formula  space group  system  method  result
Ti6RuTeSe  P-6  -  vdW-DF-cx  N(E) within ~0.2 eV of EF 1.048 states/eV per atom
Ru3NiAl4  Cmmm, No. 65  uniaxial [001] strain of +1.6%  LDA  N(E) within ~0.2 eV of EF 0.528 states/eV per atom
MnBPb  P21/m, No. 11  -  PBEsol  N(E) within ~0.2 eV of EF 0.693 states/eV per atom; spin polarization around the Fermi energy -26.92 %; largest on-site spin moment 2.175 μ_B
Cr2B  I4/mcm, No. 140  under an applied pressure of 3 GPa  r2SCAN-L  N(E) within ~0.2 eV of EF 0.822 states/eV per atom
W2NbS6  P-6m2, No. 187  -  r2SCAN  N(E) within ~0.2 eV of EF 0.301 states/eV per atom
TiZr2Se3Te3  P3m1, No. 156  keeping the HfZr2Se3Te3 lattice  r2SCAN+rVV10  N(E) within ~0.2 eV of EF 0.321 states/eV per atom
Ba2SrCoSe6  Fm-3m  -  BLYP  N(E) within ~0.2 eV of EF 1.235 states/eV per atom; spin polarization around the Fermi energy -34.42 %; largest on-site spin moment 0.431 μ_B
Mn2Ru4SiGe  P4/mmm  on the lattice of Mn2Co4SiGe  optB88-vdW  N(E) within ~0.2 eV of EF 0.536 states/eV per atom; spin polarization around the Fermi energy 77.96 %; largest on-site spin moment 2.694 μ_B